DFT results

the antipolar Pbca polymorph of HfO$_2$ containing 6.25% niobium in its cation sublattice and 3.12% nitrogen in its anion sublattice (stress-free, one quasi-random Hf30Nb2O62N2 cell) was studied in DFT (PBEsol) (remark: not checked against measurements), where its calculated E$_g$ (counting any defect levels) equals 2.96 eV.
Within r2SCAN+rVV10//rev-vdW-DF2, breakdown of CH$_3$C(CH$_2$)(CH$_3$)N already adsorbed on molybdenum (110) into CH$_3$C(CH$_3$)N* and CH$_2$* (remark: the same calculation in rev-vdW-DF2 missed its lab check) is found to have an E$_a$ from the adsorbed reactant of 0.55 eV.
The reaction O-H* + MoO2Cl2 → O-MoO2Cl* + HCl at a full inhibitor layer of acetic acid (bound by AcOH + OH* → C2H3O2* + H2O; 3.4 per nm²), less one molecule per cell, on amorphous SiO$_2$ surface with an OH density of 4.1 nm⁻² (1.45 nm² cell, gas at 10 Pa) was studied in transition-state theory on r2SCAN+rVV10 (remark: not checked against measurements; an unconfirmed saddle; one patch of a glass that a learned potential made; the separated products may be too high; the slab has a lower form; with estimated vibrations), where its lg(r$_{net}$ / s⁻¹) per site, competing pathways excluded, T = 250 °C equals 0.7, its lg(r$_{net}$ / s⁻¹) per site, competing pathways excluded, T = 400 °C equals 0.4 and its lg(r$_{net}$ / s⁻¹) per site, competing pathways excluded, T = 550 °C equals 0.3.
Within hybrid DFT (HSE06), vacant O site near the junction of SiO$_2$ with the (110) surface of Si (5.5 Å into the amorphous SiO2 from interface 2, at a site bonded to 2 Si) (remark: one site in one model; one charge is only metastable; not converged with the cell's size; this method missed its lab check) is found to have a ΔQ (+2/+1) of 4.1 amu^½ Å.
Hf on Mo's site in 2H-MoS2 (P63/mmc) (in the growth that favours it most, with chemical potentials relative to the elements of -2.44 eV for Hf and 0 eV for Mo) was studied in r2SCAN+rVV10 with HSE06 band edges (remark: the defect may not keep this charge in a larger cell; not checked against measurements), where its formation energy at the VBM for charge state +1 equals 2.39 eV.
Within optB88-vdW//rev-vdW-DF2, C$_2$H$_5$ adspecies on the Si termination of tetragonal MoSi$_2$(112) (remark: the same calculation in rev-vdW-DF2 missed its lab check) is found to have a formation energy with CH$_4$(g) and H$_2$(g) as reference states of 0.18 eV.
the Σ59 (7-13)[11-2] symmetric tilt grain boundary in fluorite NiSi2 was studied in DFT (r2SCAN), where its nearest-neighbor Ni-Ni distance (shortest) equals 2.60 Å, its minimum Ni–Si separation equals 2.20 Å and its nearest-neighbor Si-Si distance (shortest) equals 2.37 Å.
the gas-phase reaction SnCl3(OMe) → SnCl2(OMe) + Cl was studied in a collision-limit estimate on PBE0-D3(BJ) (remark: not checked against measurements), where its maximum possible log10 k∞ at 200 °C, k∞ in s⁻¹ equals -20.5, its maximum possible log10 k∞ at 300 °C, k∞ in s⁻¹ equals -13.9 and its maximum possible log10 k∞ at 400 °C, k∞ in s⁻¹ equals -9.3.
Within ωB97M-V//r2SCAN+rVV10, the ligand transfer F* + BCl3 → Cl* + BFCl2, which hands Cl to a top Mg atom (originally bonded to 5 F) on MgF$_2$(110) (1.58 nm² cell) (remark: not checked against measurements; the ligand ends on another atom) is found to have a reaction energy from the separated reactants to the separated products of -0.29 eV.
Within hybrid DFT (HSE06), the Ge self-interstitial in zinc-blende SiGe (an ordered alloy, net spin 1 μB at charge +1 and 0 μB at charge 0, in a metastable form at charge +1) (remark: one charge is never the lowest (negative U); the same atoms are lower as another defect; one vibration describes it poorly; from an extrapolated curve; such barriers missed their lab check, and real ones can be far lower) is found to have a classical electron capture barrier at charge +1 from the configuration coordinate diagram of 0.42 eV.
Within DFT (r2SCAN), interstitial H in a stack of monoclinic HfO2(010) between Pt(111) electrodes (3.8 Å inside the electrode from interface 1, 9.4×10¹³ per cm²) (remark: one site in one model; only metastable here; not checked against measurements) is found to have a formation energy at the metal gate Fermi level, chemical potential from H$_2$ molecules of 0.38 eV.
the gas-phase reaction BH2N(CH3)2 → BH2NCH3 + CH3 was studied in rev-vdW-DF2//PBE0-D3(BJ) (remark: not checked against measurements), where its Δ$_r$H(298 K) equals 353.0 kJ mol⁻¹.
N on O's site in alpha-Al2O3 (R-3c) (in its lowest form at each charge) was studied in hybrid DFT (HSE06) (remark: the spin is unsure; not checked against measurements), where its hydrostatic strain-induced shift in formation energy for charge state q = +1 at ΔV/V = -1.5%, with E$_F$ at the valence band maximum equals 88 meV, its hydrostatic strain-induced shift in formation energy for charge state q = +1 at ΔV/V = +1.5%, with E$_F$ at the valence band maximum equals -90 meV, its change in defect formation energy at -2% biaxial strain in the (001) plane for charge state +1, with the Fermi level at the VBM equals 354 meV, its change in defect formation energy at +2% biaxial strain in the (001) plane for charge state +1, with the Fermi level at the VBM equals -157 meV, its strain-induced shift in formation energy for the lowest-energy defect orientation, uniaxial stress along [100], -1% strain, q = +1, E$_F$ = E$_{VBM}$ equals 42 meV and its strain-induced shift in formation energy for the lowest-energy defect orientation, uniaxial stress along [100], +1% strain, q = +1, E$_F$ = E$_{VBM}$ equals -48 meV.
Within LAK on r2SCAN+rVV10 geometries, 2H-MoS$_2$ (P63/mmc) substitutionally doped with niobium to 7.7×10²⁰ cm⁻³ (4.17% of the molybdenum sites) (bulk layered crystal, periodic array of neutral dopants, at the undoped r2SCAN+rVV10 lattice, no spin-orbit coupling) (remark: the same calculation in HSE06 missed its lab check) is found to have an optical effective mass along c of the undoped host in the rigid-band approximation at the same hole concentration of 1.05 m_0 and an optical effective mass perpendicular to the c axis of the undoped host in the rigid-band approximation at the same hole concentration of 0.781 m_0.
one Ga atom on free-standing monolayer h-BN with a six-atom hole (one ring) whose 6 rim atoms each carry one H (at the transition state for passing through) was studied in r2SCAN+rVV10, where its out-of-plane distance from the center plane of the sheet equals 0.15 Å, its net Bader charge of Ga equals 0.27 e, its Hirshfeld moment on Ga equals 0.49 Bohr magnetons, its total magnetization equals 1 Bohr magnetons, its shortest Ga–H interatomic distance equals 1.93 Å and its shortest Ga–B interatomic distance equals 2.43 Å.
Within RPBE on rescaled r2SCAN geometries, a free-standing 1.2 nm thick (100) film of Al (Fm-3m) (6 atomic layers, 300 K, current along [011]) (remark: not checked against measurements) is found to have a Sharvin conductance per width G$_{Sh}$/W at a Fermi-level offset of -0.2 eV of 20.3 G₀/nm, a Sharvin conductance per width G$_{Sh}$/W at a Fermi-level offset of -0.1 eV of 20.9 G₀/nm, a Sharvin conductance per width G$_{Sh}$/W at a Fermi-level offset of +0.1 eV of 22.5 G₀/nm and a Sharvin conductance per width G$_{Sh}$/W at a Fermi-level offset of +0.2 eV of 22.9 G₀/nm.
A Ga atom (bonded to 4 O; 3.30 Å from the defect) at an O vacancy holding one H (charge +1; as H on metal; the missing O was bonded to 2 In and 2 Zn; nearest metals Zn at 2.0 Å, Zn at 2.0 Å, In at 2.1 Å, Zn at 3.2 Å and Ga at 3.3 Å) in amorphous InGaZnO$_4$ quenched at 270 K/ps was studied in DFT (r2SCAN) (remark: such values missed their lab check; a learned potential made the glass; includes a lasting rearrangement of the glass), where its ⁷¹Ga quadrupolar coupling constant C_Q equals -14.3 MHz and its quadrupolar asymmetry parameter η$_Q$ equals 0.69.
Within ωB97M-V/C-PCM//B3LYP-D4, Si-Si oxidation in the Si(OH)$_3$-SiH$_3$ silicon cluster model by H$_2$O$_2$(aq) (1 further explicit water, etchant at 1 mol/L, an alternative to the lowest path found, one-step oxidation) (remark: this method missed its lab check; probably too high, as this functional overestimates saddles with a long O-O bond) is found to have a Gibbs free energy barrier at 25 °C (largest rise from the reactants or any preceding minimum) of 138.6 kJ mol⁻¹.
Within DFT-LDA, monoclinic (P21/c) HfO2 with La on 6.25% of the cation sites, Sc on 6.25% of the cation sites and compensating vacancies on 3.12% of the O sites (stress-free, one quasi-random Hf28La2Sc2O62 cell) (remark: not checked against measurements) is found to have an energy relative to the polar orthorhombic Pca2_1 phase of -26.4 meV per formula unit.
Within r2SCAN+rVV10 on r2SCAN geometries, interstitial Sr in a-SiN:H with 20 at.% H (charge 0, mean over cells) (remark: not checked against measurements; the glass is a bond-switching model; a lower path may be missing; the guest binds to a flaw of the glass in some cells) is found to have a migration barrier over 10 Å from the lowest-energy site of 3.68 eV.
Within PBEsol ΔSCF on r2SCAN+rVV10 geometries, a surface Hf atom (bonded to 6 O, and to Cl of the adsorbate; 1.3 Å below the adsorbate-free surface's top heavy atom; one of 2 alike) beside intact adsorbed BCl3 on clean ($\bar{1}$11) face of HfO$_2$ in the monoclinic phase (coverage 0.76 per nm²) (remark: its lab check passed, but had no case like this; its calibration, in a metal, may not carry over; less sure for a transition metal in a compound) is found to have a Hf 4f7/2 binding energy (referenced to the vacuum level of the adsorbate-free surface, calibrated to one measured line) of 21.34 eV.
the gas-phase ion-pair formation e⁻ + AlMe3(py) → AlMe2(py)⁺ + CH3⁻ + e⁻ (py: pyridine) was studied in B2GP-PLYP-D3(BJ)//ωB97X-D3(BJ) (remark: not checked against measurements), where its thermochemical threshold E$_{th}$(0 K) equals 7.99 eV.
Within rev-vdW-DF2//r2SCAN+rVV10, the etch step *TiF2 + HF(g) → *TiF2-F + H (on 1 O) (HF splitting its H-F bond) on rutile TiO$_2$(110) after surface fluorination to a terminal F coverage of 5.2/nm² and a bridging F coverage of 5.2/nm² (at a site where one Ti atom starts bonded to O at 1.86, O at 1.90, O at 1.90, O at 2.02, F at 1.97, F at 1.97 Å, 1.15 nm² cell) (remark: not checked against measurements; other bonds change too; sensitive to the slab's thickness; the surface is metastable, as it has a lower form) is found to have a reaction energy of the same dissociation from separated reactants to the lowest-energy product found (bonding may differ from the equation) of -1.06 eV.
Within DFT (r2SCAN), the H-vacancy pair (H$_{i}$–V$_{Si}$) in Si (charge +1, C3v symmetry, atom: the defect's H, with 1 Si as neighbours) is found to have a largest principal self-force constant with all other atoms frozen of 17.3 eV/Å², an on-site force constant along the intermediate principal axis (all other atoms fixed) of 1.24 eV/Å², a minimum principal value of the onsite force-constant tensor Φ$_{ii}$ (all other atoms clamped) of 1.24 eV/Å² and a H − D isotopic difference in harmonic zero-point vibrational energy (ZPVE) of 59 meV.